Relaxed structures from a DFT study of an O vacancy near the interface of SiO2 on Si(001) (model 3)

They can include metastable forms and reference structures, such as a clean host or a free molecule. Learned potentials proposed many of the starting structures, and made any amorphous part.

A reaction's end (H9NO68Si133), relaxed in r2SCAN:
211
Lattice="10.8886 0 0 0 10.8886 0 0.5359 0.1607 30.0152" pbc="T T T"
O 2.813 8.185 0.142
O 8.325 2.693 0.242
Si 4.402 4.1 0.634
Si 1.659 7.093 0.602
Si 3.932 9.309 0.62
Si 1.285 1.294 0.721
Si 9.145 9.092 0.743
Si 7.251 1.553 0.77
Si 9.434 3.77 0.827
Si 7.456 7.372 0.768
Si 2.821 5.403 1.847
Si 5.579 8.205 1.94
Si 2.827 0.026 1.966
Si 8.327 5.512 1.968
Si 0.095 8.199 1.969
Si 5.678 2.761 2.055
Si 8.304 10.836 2.095
Si 0.047 2.622 2.181
Si 4.229 1.375 3.329
Si 1.496 4.083 3.329
Si 4.227 6.754 3.262
Si 1.46 9.557 3.35
Si 6.988 4.153 3.399
Si 9.72 6.781 3.38
Si 6.846 9.558 3.41
Si 9.635 1.259 3.518
Si 2.858 8.142 4.639
Si 2.863 2.73 4.699
Si 0.169 5.427 4.744
Si 5.564 5.459 4.724
Si 8.285 8.159 4.695
Si 5.536 0.032 4.768
Si 8.297 2.727 4.761
Si 0.149 10.838 4.819
Si 1.51 1.364 6.097
Si 6.921 1.382 6.116
Si 4.221 4.084 6.085
Si 9.687 4.063 6.102
Si 1.529 6.804 6.077
Si 6.937 6.812 6.086
Si 4.181 9.505 6.066
Si 9.636 9.486 6.119
Si 8.306 5.429 7.431
Si 0.138 8.134 7.447
Si 5.565 8.173 7.442
Si 2.845 10.87 7.445
Si 0.145 2.705 7.471
Si 5.573 2.735 7.469
Si 2.874 5.445 7.459
Si 8.29 10.889 7.462
Si 4.207 1.353 8.793
Si 9.659 1.35 8.842
Si 1.517 4.062 8.814
Si 6.958 4.084 8.823
Si 4.231 6.81 8.837
Si 9.677 6.765 8.8
Si 1.48 9.513 8.812
Si 6.914 9.536 8.817
Si 8.292 8.133 10.119
Si 2.871 2.697 10.179
Si 8.307 2.729 10.211
Si 5.606 5.439 10.187
Si 11.045 5.411 10.164
Si 2.849 8.176 10.191
Si 5.546 10.911 10.171
Si 11.021 10.863 10.19
Si 1.524 1.323 11.547
Si 6.88 1.389 11.545
Si 4.24 4.067 11.534
Si 1.51 6.761 11.532
Si 6.974 6.803 11.545
Si 9.63 9.468 11.492
Si 9.716 4.075 11.57
Si 4.189 9.574 11.557
Si 10.976 8.084 12.846
Si 5.572 8.187 12.836
Si 8.219 10.823 12.79
Si 11.098 2.694 12.906
Si 2.925 5.437 12.899
Si 8.368 5.463 12.922
Si 5.551 2.755 12.983
Si 2.832 10.889 13.005
Si 9.62 1.259 14.06
Si 4.272 6.861 14.24
Si 1.45 9.355 14.217
Si 6.883 9.523 14.236
Si 1.615 4.056 14.281
Si 6.994 4.146 14.281
Si 4.19 1.405 14.411
Si 9.706 6.795 14.367
Si 10.884 10.713 15.431
Si 8.323 2.614 15.45
Si 11.132 5.366 15.645
Si 5.82 5.719 15.611
Si 2.737 7.975 15.63
Si 8.284 8.241 15.626
Si 5.534 10.848 15.667
Si 3.112 2.998 15.853
O 1.073 0.86 16.129
Si 10.018 3.593 16.693
Si 7.151 1.188 16.884
Si 3.933 9.559 16.853
Si 9.325 9.838 16.95
Si 4.443 4.564 16.992
Si 0.761 1.998 17.226
Si 1.78 6.304 17.216
Si 6.904 7.179 17.182
O 2.266 2.651 17.294
O 8.267 0.113 17.456
O 3.321 5.684 17.524
H 3.048 10.514 17.582
O 6.541 2.133 18.088
H 9.546 3.952 18.055
O 1.017 7.476 18.123
Si 5.356 8.54 18.338
O 9.819 9.088 18.332
H 1.694 4.121 18.473
O 11.164 1.279 18.594
Si 6.028 3.608 18.587
N 1.268 5.027 18.662
O 7.363 4.557 18.831
H 11.157 4.906 18.814
O 9.544 6.457 18.904
Si 10.545 7.768 18.934
Si 7.926 6.089 19.059
O 5.99 9.811 19.202
H 1.653 5.351 19.547
O 4.793 7.502 19.505
O 5.343 3.403 20.044
Si 10.795 1.241 20.159
O 9.197 1.119 20.454
O 10.995 8.12 20.454
O 4.671 0.875 20.561
Si 5.58 10.433 20.644
O 7.69 6.392 20.66
O 0.449 2.625 20.793
O 0.597 10.791 20.774
Si 4.582 2.412 21.064
O 3.03 2.827 21.101
Si 4.525 7.7 21.091
O 3.016 7.186 21.407
O 4.744 9.276 21.437
Si 10.856 9.427 21.396
O 6.934 10.855 21.406
O 1.51 4.942 21.509
Si 8.505 0.191 21.604
O 9.263 9.65 21.616
Si 1.606 3.302 21.691
O 5.525 6.813 21.998
Si 7.008 6.181 22.121
Si 2.333 6.066 22.353
O 5.259 2.578 22.527
O 6.956 4.61 22.541
O 0.725 9.172 22.79
O 8.75 0.889 23.032
O 3.491 5.228 23.1
O 1.334 2.84 23.204
O 7.761 6.971 23.321
Si 6.202 3.504 23.465
O 1.417 6.744 23.481
H 1.836 3.235 23.926
Si 0.673 8.089 23.982
O 7.2 2.547 24.297
O 10.053 7.694 24.308
Si 8.077 1.198 24.458
O 5.327 4.273 24.593
Si 3.936 5.076 24.64
Si 8.585 7.207 24.695
O 7.157 10.816 24.917
O 2.743 4.189 25.305
O 4.094 6.523 25.325
O 1.367 8.698 25.284
O 9.294 1.462 25.49
O 8.679 5.804 25.516
O 7.952 8.374 25.633
O 5.432 8.814 25.714
Si 6.874 9.555 25.908
H 2.898 10.605 25.931
O 0.756 2.681 26.165
Si 4.554 7.633 26.417
Si 2.175 9.447 26.465
Si 10.143 2.226 26.626
Si 2.036 3.556 26.62
O 9.35 3.602 26.977
Si 8.964 5.181 26.987
O 3.245 8.352 27.046
O 3.127 2.605 27.332
O 5.295 4.147 27.407
O 6.927 10.165 27.414
O 5.418 6.826 27.535
O 1.64 4.777 27.588
O 1.128 9.961 27.589
O 5.387 1.436 27.726
O 10.191 6.021 27.666
O 10.33 1.159 27.839
O 7.612 5.347 27.849
Si 4.581 2.808 28.006
Si 6.027 5.433 28.105
Si 6.154 0.216 28.486
Si 0.576 5.521 28.55
Si 11.018 10.766 28.576
O 9.92 9.73 29.178
O 1.369 6.719 29.288
H 7.707 7.295 29.35
O 5.092 10.18 29.29
O 7.215 0.909 29.481
O 4.43 3.097 29.593
O 10.897 4.438 29.597
H 2.36 2.392 29.746
O 5.76 5.346 29.707
O 0.923 0.374 29.889

A reaction's end (H9NO68Si133), relaxed in r2SCAN:
211
Lattice="10.8886 0 0 0 10.8886 0 0.5359 0.1607 30.0152" pbc="T T T"
O 2.825 8.197 0.14
O 8.331 2.709 0.232
Si 4.411 4.109 0.62
Si 1.671 7.105 0.595
Si 3.945 9.32 0.616
Si 1.3 1.292 0.705
Si 9.153 9.104 0.739
Si 7.261 1.565 0.76
Si 9.444 3.781 0.819
Si 7.463 7.385 0.761
Si 2.833 5.416 1.839
Si 5.589 8.217 1.938
Si 2.845 0.042 1.96
Si 5.687 2.774 2.044
Si 8.334 5.524 1.959
Si 0.105 8.211 1.96
Si 8.313 10.851 2.09
Si 0.056 2.626 2.164
Si 4.24 1.393 3.323
Si 1.5 4.095 3.314
Si 4.232 6.77 3.257
Si 1.469 9.576 3.337
Si 6.993 4.17 3.39
Si 9.726 6.796 3.369
Si 6.853 9.574 3.405
Si 9.643 1.276 3.512
Si 2.864 8.164 4.631
Si 2.868 2.748 4.687
Si 0.174 5.442 4.731
Si 5.57 5.475 4.718
Si 8.293 8.174 4.685
Si 5.545 0.051 4.762
Si 8.304 2.747 4.754
Si 0.159 10.855 4.81
Si 1.517 1.385 6.088
Si 6.927 1.403 6.11
Si 4.22 4.103 6.075
Si 9.692 4.086 6.096
Si 1.528 6.828 6.061
Si 6.942 6.832 6.078
Si 4.186 9.529 6.061
Si 9.645 9.503 6.105
Si 2.87 5.472 7.441
Si 8.309 5.453 7.429
Si 0.142 8.156 7.44
Si 5.571 8.196 7.433
Si 2.853 10.898 7.442
Si 8.301 10.906 7.447
Si 0.153 2.727 7.461
Si 5.572 2.757 7.458
Si 4.213 1.382 8.796
Si 9.666 1.37 8.823
Si 1.517 4.095 8.803
Si 6.95 4.109 8.814
Si 4.225 6.834 8.817
Si 9.677 6.794 8.799
Si 1.485 9.54 8.803
Si 6.925 9.558 8.805
Si 8.292 8.161 10.124
Si 8.297 2.736 10.183
Si 2.885 2.751 10.172
Si 11.035 5.43 10.161
Si 5.592 5.471 10.174
Si 2.856 8.203 10.177
Si 5.567 10.935 10.162
Si 11.033 10.897 10.181
Si 1.534 1.382 11.523
Si 9.679 4.083 11.541
Si 1.518 6.782 11.511
Si 6.949 6.829 11.536
Si 9.633 9.512 11.485
Si 4.216 9.595 11.538
Si 6.892 1.411 11.553
Si 4.256 4.106 11.555
Si 10.974 8.103 12.807
Si 8.231 10.856 12.817
Si 2.901 0.086 12.942
Si 11.066 2.723 12.877
Si 8.294 5.436 12.893
Si 2.917 5.474 12.909
Si 5.582 8.223 12.864
Si 5.579 2.783 13.001
Si 9.621 1.307 14.091
Si 1.479 9.469 14.058
Si 1.545 4.099 14.239
Si 9.627 6.791 14.25
Si 4.29 6.881 14.268
Si 6.902 9.559 14.28
Si 4.209 1.479 14.436
Si 6.972 4.16 14.381
Si 10.959 10.739 15.357
Si 11.032 5.44 15.541
Si 2.81 8.237 15.5
Si 8.408 2.669 15.568
Si 8.285 8.169 15.596
Si 5.743 5.714 15.744
Si 5.621 10.95 15.739
Si 3.064 3.131 15.791
O 1.114 0.874 16.101
H 5.675 2.725 16.709
Si 10.155 3.662 16.775
Si 1.683 6.655 16.807
Si 9.532 9.638 16.84
Si 4.02 9.65 16.9
Si 7.444 1.063 17.018
Si 4.229 4.71 17.146
Si 0.86 2.009 17.226
O 2.847 5.646 17.222
Si 6.943 7.143 17.229
O 2.377 2.606 17.273
O 8.485 10.772 17.365
N 5.331 3.107 17.59
H 3.138 10.577 17.667
H 4.643 2.424 17.919
H 9.786 4.023 18.157
O 1.077 7.209 18.212
O 10.023 8.944 18.237
Si 5.415 8.54 18.366
O 11.203 1.222 18.536
O 7.298 1.764 18.516
H 4.522 5.028 18.582
O 7.569 4.438 18.798
Si 6.583 3.17 18.854
O 9.571 6.396 18.964
Si 10.627 7.636 18.976
Si 7.985 6.011 19.085
O 6.055 9.813 19.223
O 4.791 7.544 19.523
Si 10.935 1.217 20.124
O 5.789 3.168 20.237
O 9.354 1.17 20.519
O 11.04 8.078 20.477
O 4.708 0.809 20.648
O 0.686 2.581 20.678
O 7.686 6.266 20.674
Si 5.687 10.408 20.689
O 0.708 10.739 20.715
O 3.265 2.958 20.957
Si 4.574 7.692 21.123
Si 4.731 2.348 21.155
O 1.606 4.961 21.388
Si 10.94 9.413 21.385
O 7.048 10.909 21.379
O 3.051 7.273 21.469
O 4.921 9.235 21.515
Si 8.615 0.236 21.627
Si 1.801 3.342 21.55
O 9.356 9.687 21.628
O 5.532 6.72 21.983
Si 7.013 6.105 22.143
Si 2.346 6.077 22.299
O 6.975 4.545 22.602
O 5.257 2.506 22.674
O 0.794 9.171 22.792
O 8.786 0.931 23.068
O 1.582 2.815 23.057
O 3.493 5.249 23.09
O 7.758 6.937 23.319
O 1.362 6.693 23.416
Si 6.212 3.477 23.56
H 1.998 3.259 23.804
Si 0.682 8.056 23.953
O 10.04 7.729 24.262
O 7.216 2.542 24.407
Si 8.103 1.19 24.5
O 5.326 4.305 24.632
Si 3.928 5.105 24.63
Si 8.596 7.198 24.68
O 7.189 10.791 24.912
O 2.739 4.212 25.29
O 4.079 6.552 25.318
O 1.378 8.603 25.286
O 9.315 1.429 25.54
O 8.725 5.796 25.5
O 7.951 8.344 25.637
O 5.439 8.822 25.716
Si 6.889 9.54 25.91
H 2.855 10.578 25.862
O 0.767 2.684 26.151
Si 4.556 7.644 26.418
Si 2.162 9.421 26.439
Si 10.168 2.23 26.648
Si 2.047 3.563 26.6
O 9.37 3.607 26.986
Si 8.986 5.187 26.98
O 3.256 8.372 27.057
O 3.145 2.615 27.307
O 5.322 4.145 27.404
O 6.945 10.165 27.412
O 5.42 6.826 27.527
O 1.651 4.774 27.584
O 1.112 9.952 27.553
O 5.396 1.437 27.724
O 10.208 6.031 27.664
O 7.627 5.366 27.829
O 10.374 1.189 27.879
Si 4.592 2.812 27.996
Si 6.043 5.438 28.094
Si 6.17 0.219 28.479
Si 0.593 5.528 28.543
Si 11.041 10.763 28.574
O 9.928 9.742 29.175
O 1.39 6.727 29.278
H 7.71 7.312 29.343
O 5.11 10.184 29.287
O 7.23 0.916 29.473
O 4.429 3.108 29.582
O 10.912 4.453 29.597
H 2.354 2.389 29.719
O 5.779 5.35 29.698
O 0.974 0.332 29.884

A reaction's end (H9NO68Si133), relaxed in r2SCAN:
211
Lattice="10.8886 0 0 0 10.8886 0 0.5359 0.1607 30.0152" pbc="T T T"
O 2.841 8.196 0.141
O 8.336 2.71 0.253
Si 4.431 4.103 0.632
Si 1.688 7.104 0.607
Si 3.964 9.315 0.622
Si 1.326 1.304 0.725
Si 9.173 9.116 0.742
Si 7.27 1.568 0.794
Si 7.484 7.388 0.768
Si 9.441 3.783 0.856
Si 2.847 5.409 1.846
Si 5.604 8.212 1.944
Si 2.866 0.041 1.969
Si 8.339 5.53 1.986
Si 0.119 8.213 1.97
Si 5.697 2.777 2.072
Si 8.326 10.847 2.108
Si 0.061 2.618 2.181
Si 4.251 1.387 3.342
Si 1.51 4.087 3.324
Si 4.247 6.764 3.266
Si 1.484 9.576 3.348
Si 7.001 4.174 3.417
Si 9.739 6.8 3.385
Si 6.865 9.566 3.417
Si 9.653 1.271 3.533
Si 2.877 8.157 4.638
Si 2.872 2.737 4.7
Si 0.186 5.435 4.739
Si 5.576 5.476 4.738
Si 8.302 8.171 4.7
Si 5.556 0.041 4.774
Si 8.313 2.744 4.77
Si 0.171 10.851 4.824
Si 1.522 1.378 6.111
Si 6.936 1.395 6.117
Si 4.223 4.094 6.08
Si 9.703 4.081 6.11
Si 1.542 6.817 6.067
Si 6.953 6.83 6.098
Si 4.197 9.518 6.073
Si 9.653 9.5 6.118
Si 8.319 5.446 7.441
Si 2.877 5.455 7.445
Si 0.15 8.144 7.436
Si 0.155 2.725 7.48
Si 5.575 2.747 7.452
Si 5.579 8.19 7.451
Si 2.859 10.879 7.451
Si 8.307 10.902 7.455
Si 4.223 1.369 8.789
Si 9.66 1.367 8.838
Si 1.519 4.098 8.821
Si 6.95 4.094 8.806
Si 4.233 6.808 8.82
Si 9.688 6.795 8.805
Si 1.49 9.513 8.807
Si 6.936 9.556 8.82
Si 8.309 8.16 10.119
Si 2.892 2.731 10.152
Si 8.279 2.735 10.179
Si 11.044 5.442 10.168
Si 5.607 5.452 10.167
Si 2.852 8.155 10.164
Si 5.568 10.936 10.156
Si 11.025 10.869 10.159
Si 1.531 1.354 11.472
Si 4.257 4.081 11.531
Si 9.655 4.106 11.51
Si 6.975 6.814 11.517
Si 9.641 9.502 11.497
Si 4.216 9.551 11.481
Si 6.874 1.416 11.56
Si 1.528 6.769 11.554
Si 11.04 2.714 12.75
Si 10.982 8.125 12.831
Si 5.601 8.206 12.79
Si 2.869 10.887 12.838
Si 8.233 10.854 12.785
Si 2.929 5.421 12.892
Si 8.319 5.467 12.888
Si 5.556 2.782 12.984
Si 9.629 1.337 14.013
Si 1.468 9.488 14.113
Si 1.512 4.016 14.159
Si 4.29 6.895 14.198
Si 6.915 9.523 14.219
Si 4.212 1.31 14.293
Si 6.999 4.155 14.334
Si 9.659 6.814 14.287
Si 10.962 10.867 15.312
Si 2.59 2.441 15.539
Si 8.422 2.681 15.46
Si 11.073 5.388 15.508
Si 2.838 8.204 15.457
Si 5.897 5.86 15.616
Si 8.351 8.274 15.596
Si 5.598 10.872 15.629
O 1.159 1.206 15.948
H 3.99 3.595 15.862
Si 4.269 4.803 16.744
Si 7.292 1.157 16.809
Si 10.051 3.729 16.787
Si 1.74 6.601 16.752
Si 4.016 9.624 16.862
Si 9.498 9.857 16.862
O 2.358 2.693 17.234
Si 6.985 7.234 17.233
Si 0.789 2.159 17.305
O 2.943 5.568 17.262
O 8.388 10.963 17.409
H 3.105 10.569 17.58
O 6.688 2.052 18.079
H 9.607 4.114 18.138
O 1.09 7.205 18.125
O 10.061 9.062 18.201
N 4.746 4.002 18.341
H 4.049 3.25 18.449
Si 5.39 8.537 18.356
O 0.38 1.183 18.523
Si 6.373 3.368 18.911
O 7.461 4.541 18.874
O 9.576 6.485 18.911
Si 10.654 7.71 18.887
H 4.452 4.691 19.042
Si 7.995 6.104 19.105
O 5.992 9.8 19.25
O 4.793 7.47 19.493
Si 10.984 1.177 20.122
O 5.962 3 20.407
O 11.101 8.1 20.396
O 9.394 1.131 20.485
O 0.764 2.535 20.674
O 7.791 6.318 20.721
Si 5.699 10.331 20.75
O 0.77 10.723 20.725
O 4.709 0.72 20.84
O 3.38 2.941 20.942
Si 4.591 7.598 21.107
Si 4.81 2.267 21.288
O 3.069 7.163 21.443
Si 11.003 9.381 21.373
O 7.1 10.825 21.366
O 1.635 4.85 21.486
O 4.964 9.119 21.546
Si 8.658 0.204 21.617
Si 1.905 3.243 21.575
O 9.427 9.671 21.641
O 5.555 6.592 21.912
Si 7.066 6.086 22.161
Si 2.392 6.002 22.352
O 7.057 4.522 22.616
O 5.289 2.497 22.804
O 0.865 9.101 22.764
O 8.811 0.947 23.034
O 1.935 2.609 23.055
O 3.57 5.217 23.118
O 1.403 6.641 23.444
O 7.718 6.955 23.361
Si 6.288 3.492 23.621
H 1.292 2.781 23.747
Si 0.71 8.012 23.952
O 10.053 7.697 24.195
O 7.309 2.558 24.447
Si 8.175 1.192 24.499
O 5.428 4.356 24.674
Si 4.007 5.123 24.665
Si 8.618 7.2 24.693
O 7.269 10.796 24.92
O 4.172 6.612 25.26
O 1.37 8.57 25.293
O 2.832 4.303 25.388
O 9.429 1.423 25.489
O 8.758 5.795 25.499
O 8.022 8.361 25.659
O 5.507 8.852 25.744
H 2.848 10.554 25.815
Si 6.958 9.559 25.939
O 0.825 2.718 26.064
Si 4.615 7.661 26.412
Si 2.179 9.402 26.428
Si 10.244 2.239 26.62
Si 2.099 3.576 26.615
O 9.422 3.599 26.954
Si 9.017 5.177 26.982
O 3.296 8.37 27.032
O 3.163 2.588 27.319
O 5.331 4.132 27.41
O 7.013 10.191 27.432
O 5.455 6.813 27.516
O 1.142 9.934 27.549
O 1.646 4.724 27.642
O 5.42 1.425 27.726
O 10.233 6.025 27.662
O 10.465 1.206 27.847
O 7.648 5.332 27.816
Si 4.612 2.796 28.01
Si 6.064 5.421 28.097
Si 6.198 0.219 28.5
Si 0.6 5.524 28.574
Si 11.09 10.768 28.573
O 9.957 9.775 29.179
O 1.407 6.729 29.283
H 7.733 7.299 29.349
O 5.138 10.164 29.281
O 7.237 0.927 29.501
O 4.461 3.093 29.593
O 10.89 4.474 29.629
O 5.801 5.339 29.698
H 2.372 2.428 29.759
O 1.037 0.341 29.867

A reaction's end (H9NO68Si133), relaxed in r2SCAN:
211
Lattice="10.8886 0 0 0 10.8886 0 0.5359 0.1607 30.0152" pbc="T T T"
O 2.819 8.197 0.145
O 8.327 2.709 0.237
Si 4.418 4.114 0.622
Si 1.665 7.104 0.602
Si 3.938 9.319 0.624
Si 1.3 1.298 0.713
Si 9.153 9.109 0.736
Si 7.256 1.568 0.769
Si 9.441 3.78 0.822
Si 7.463 7.385 0.759
Si 2.829 5.41 1.838
Si 5.586 8.212 1.937
Si 2.836 0.037 1.97
Si 8.332 5.524 1.962
Si 0.099 8.212 1.966
Si 5.685 2.778 2.054
Si 8.306 10.848 2.091
Si 0.048 2.621 2.171
Si 4.234 1.391 3.328
Si 1.497 4.089 3.316
Si 4.229 6.762 3.256
Si 1.462 9.57 3.348
Si 6.992 4.169 3.397
Si 9.722 6.795 3.376
Si 6.848 9.568 3.406
Si 9.635 1.269 3.516
Si 2.858 8.15 4.632
Si 2.861 2.741 4.694
Si 0.17 5.434 4.734
Si 5.563 5.47 4.723
Si 8.284 8.17 4.692
Si 5.537 0.042 4.764
Si 8.296 2.738 4.758
Si 0.147 10.849 4.817
Si 1.504 1.379 6.094
Si 6.92 1.393 6.112
Si 4.215 4.095 6.082
Si 9.684 4.075 6.096
Si 1.527 6.813 6.068
Si 6.932 6.825 6.083
Si 4.178 9.514 6.059
Si 9.634 9.497 6.116
Si 8.299 5.439 7.426
Si 0.135 8.142 7.438
Si 5.559 8.184 7.44
Si 2.839 10.878 7.435
Si 0.135 2.717 7.469
Si 5.566 2.744 7.462
Si 2.865 5.455 7.456
Si 8.286 10.899 7.46
Si 4.201 1.356 8.781
Si 9.648 1.363 8.842
Si 1.502 4.077 8.812
Si 6.949 4.094 8.817
Si 4.223 6.82 8.833
Si 9.67 6.777 8.792
Si 1.471 9.526 8.803
Si 6.908 9.547 8.814
Si 8.287 8.142 10.112
Si 2.858 2.698 10.157
Si 8.288 2.738 10.211
Si 5.595 5.446 10.184
Si 11.025 5.424 10.167
Si 2.84 8.192 10.18
Si 5.54 10.923 10.169
Si 11.01 10.871 10.186
Si 1.514 1.336 11.535
Si 4.223 4.058 11.512
Si 1.494 6.788 11.52
Si 6.972 6.809 11.537
Si 9.609 9.487 11.491
Si 6.86 1.405 11.557
Si 9.687 4.087 11.571
Si 4.185 9.581 11.55
Si 10.953 8.102 12.845
Si 5.583 8.203 12.826
Si 8.199 10.837 12.801
Si 11.082 2.707 12.887
Si 2.895 5.427 12.853
Si 8.334 5.462 12.942
Si 5.51 2.76 12.997
Si 2.841 10.916 12.99
Si 9.609 1.282 14.054
Si 4.303 6.799 14.167
Si 1.43 9.411 14.183
Si 1.601 4.063 14.253
Si 6.938 4.151 14.309
Si 6.86 9.543 14.26
Si 4.155 1.417 14.45
Si 9.687 6.803 14.365
Si 8.297 2.624 15.448
Si 10.896 10.771 15.439
Si 2.807 8.005 15.464
Si 11.105 5.357 15.631
Si 8.276 8.253 15.627
Si 5.768 5.72 15.679
Si 5.514 10.871 15.715
Si 3.049 3.011 15.875
O 1.027 0.975 16.137
Si 9.907 3.68 16.738
Si 3.941 9.462 16.82
Si 7.19 1.178 16.922
Si 9.374 9.814 16.944
Si 4.365 4.548 17.047
Si 1.857 6.449 16.961
Si 0.632 2.116 17.23
O 2.038 2.923 17.226
Si 6.913 7.198 17.209
H 2.793 10.149 17.465
O 8.304 10.966 17.48
O 3.13 5.582 17.566
H 3.036 0.841 18.144
N 3.877 1.4 18.11
O 6.646 2.166 18.123
H 9.437 4.066 18.081
O 1.079 7.183 18.198
O 9.98 9.001 18.244
Si 5.343 8.524 18.378
H 4.59 0.872 18.593
O 11.145 1.288 18.574
Si 6.024 3.597 18.643
H 3.664 2.21 18.677
O 7.306 4.596 18.906
O 9.53 6.434 18.919
Si 10.609 7.659 18.93
Si 7.922 6.108 19.097
O 5.885 9.844 19.24
O 4.805 7.473 19.534
Si 10.821 1.209 20.148
O 5.367 3.3 20.099
O 11.048 8.088 20.43
O 9.231 1.058 20.471
O 7.707 6.444 20.693
O 0.657 10.751 20.712
O 4.728 0.81 20.82
O 0.478 2.573 20.795
Si 5.613 10.358 20.763
Si 4.532 7.627 21.129
Si 4.614 2.38 21.193
O 3.059 2.763 21.177
O 1.533 4.912 21.421
O 3.012 7.18 21.434
Si 10.947 9.394 21.377
O 7.022 10.708 21.437
O 4.808 9.178 21.531
Si 8.571 0.143 21.646
Si 1.613 3.295 21.675
O 9.372 9.629 21.686
O 5.509 6.69 22.005
Si 7.033 6.173 22.146
Si 2.306 6.02 22.311
O 5.295 2.624 22.632
O 7.061 4.601 22.57
O 0.846 9.137 22.756
O 8.747 0.911 23.046
O 3.46 5.196 23.093
O 1.297 2.891 23.202
O 7.729 7.011 23.347
O 1.358 6.669 23.44
Si 6.268 3.554 23.528
H 1.825 3.27 23.913
Si 0.697 8.054 23.945
O 10.047 7.758 24.246
O 7.241 2.585 24.376
Si 8.1 1.216 24.486
O 5.387 4.389 24.602
Si 3.946 5.111 24.624
Si 8.603 7.244 24.689
O 7.173 10.837 24.937
O 2.799 4.194 25.325
O 4.062 6.575 25.287
O 1.389 8.618 25.271
O 9.333 1.453 25.504
O 8.731 5.836 25.5
O 7.983 8.396 25.653
O 5.456 8.826 25.706
Si 6.893 9.567 25.918
H 2.854 10.598 25.857
O 0.78 2.701 26.16
Si 4.557 7.653 26.396
Si 2.166 9.436 26.429
Si 10.173 2.245 26.628
Si 2.062 3.569 26.622
O 9.371 3.621 26.962
Si 8.984 5.2 26.971
O 3.266 8.39 27.044
O 3.131 2.606 27.35
O 5.31 4.138 27.398
O 6.94 10.165 27.43
O 5.41 6.817 27.502
O 1.109 9.959 27.542
O 1.655 4.791 27.588
O 5.394 1.433 27.72
O 10.202 6.035 27.672
O 7.618 5.363 27.814
O 10.362 1.192 27.854
Si 4.593 2.806 28.006
Si 6.034 5.436 28.08
Si 6.162 0.222 28.49
Si 0.588 5.532 28.548
Si 11.04 10.776 28.56
O 9.934 9.755 29.176
O 1.378 6.732 29.288
H 7.711 7.305 29.342
O 5.098 10.191 29.297
O 7.218 0.923 29.483
O 4.453 3.097 29.593
O 10.91 4.448 29.597
O 5.772 5.355 29.685
H 2.374 2.418 29.76
O 0.983 0.36 29.858
